r2SCAN+rVV10 run on rock-salt strontium monotelluride, T = 300 K finished: median mean free path of heat carriers = 34 nm, median v_g of heat-carrying phonons = 1.9 km s⁻¹, median τ_ph (heat carriers) = 16 ps
r2SCAN+U run on NiGeO3 in R-3, no. 148, T = 300 K finished: median mean free path of heat carriers = 77 nm, median v_g of heat-carrying phonons = 4.0 km s⁻¹, median τ_ph (heat carriers) = 15 ps
r2SCAN run on GaCu2BSe4 in I-4, no. 82, T = 600 K finished: median mean free path of heat carriers = 52 nm, median v_g of heat-carrying phonons = 2.5 km s⁻¹, median τ_ph (heat carriers) = 19 ps
r2SCAN run on Li2Si2O5 in Pbcn, at 600 K finished: median mean free path of heat carriers = 14 nm, median v_g of heat-carrying phonons = 3.8 km s⁻¹, median τ_ph (heat carriers) = 3.5 ps
r2SCAN run on In6PtSi2O9 in Fm-3m, no. 225, T = 300 K finished: median mean free path of heat carriers = 27 nm, median v_g of heat-carrying phonons = 2.7 km s⁻¹, median τ_ph (heat carriers) = 8.2 ps
r2SCAN run on ZnCuP2O7 in P-1, no. 2, T = 300 K finished: median mean free path of heat carriers = 28 nm, median v_g of heat-carrying phonons = 2.9 km s⁻¹, median τ_ph (heat carriers) = 8.0 ps
r2SCAN run on GdRbO2 in R-3m, no. 166, T = 600 K finished: median mean free path of heat carriers = 7.4 nm, median v_g of heat-carrying phonons = 2.5 km s⁻¹, median τ_ph (heat carriers) = 3.3 ps
r2SCAN run on lanthanum dititanate in C2/m, no. 12, T = 600 K finished: median mean free path of heat carriers = 4.5 nm, median v_g of heat-carrying phonons = 2.8 km s⁻¹, median τ_ph (heat carriers) = 1.8 ps
r2SCAN run on Pb2As3O6Br in P21/m, no. 11, T = 300 K finished: median mean free path of heat carriers = 2.1 nm, median v_g of heat-carrying phonons = 1.4 km s⁻¹, median τ_ph (heat carriers) = 1.5 ps
r2SCAN run on ordered Ba0.5Ca0.5HPO4 in P21/c, no. 14, T = 300 K finished: median mean free path of heat carriers = 12 nm, median v_g of heat-carrying phonons = 2.4 km s⁻¹, median τ_ph (heat carriers) = 4.4 ps
r2SCAN run on moganite (silicon dioxide), T = 600 K finished: median mean free path of heat carriers = 2.5 nm, median v_g of heat-carrying phonons = 3.3 km s⁻¹, median τ_ph (heat carriers) = 0.85 ps
r2SCAN run on IrAlBiO6 in P-31c, no. 163, T = 600 K finished: median mean free path of heat carriers = 8.0 nm, median v_g of heat-carrying phonons = 2.2 km s⁻¹, median τ_ph (heat carriers) = 4.2 ps
r2SCAN run on Cr3CoMg2S8 in R-3m, no. 166, T = 300 K finished: median mean free path of heat carriers = 140 nm, median v_g of heat-carrying phonons = 3.4 km s⁻¹, median τ_ph (heat carriers) = 33 ps
r2SCAN+U run on BiNiIn2O6 in R3, at 300 K finished: median mean free path of heat carriers = 71 nm, median v_g of heat-carrying phonons = 2.7 km s⁻¹, median τ_ph (heat carriers) = 18 ps
r2SCAN run on antifluorite dimagnesium germanide, T = 600 K finished: median mean free path of heat carriers = 6.5 nm, median v_g of heat-carrying phonons = 2.8 km s⁻¹, median τ_ph (heat carriers) = 2.4 ps
r2SCAN+rVV10 run on Ca6Te5 in C2/m, no. 12, T = 300 K finished: median mean free path of heat carriers = 49 nm, median v_g of heat-carrying phonons = 1.9 km s⁻¹, median τ_ph (heat carriers) = 21 ps